H-terminated GaN(0001), neutral P atom on N's site, H on 3 of every 4 surface atoms, 1.05 nm² slab cell / ωB97M-V//r2SCAN+rVV10 (remark: r2SCAN+rVV10 missed its lab check) / energy change on moving the atom from the sixth layer to the second layer -1.24 eV
clean GaN(0001) 2x2, Ga adatom model, neutral S atom on N's site, A = 1.05 nm² per surface cell / HSE06-D3(BJ)//r2SCAN+rVV10 (remark: r2SCAN+rVV10 missed its lab check; may include the trapping of the dopant's carrier; the polar slab has an unscreened field) / energy change on moving the atom from the sixth layer to the second layer -1.79 eV / E_seg, 6th → 4th layer (negative if favorable) -0.49 eV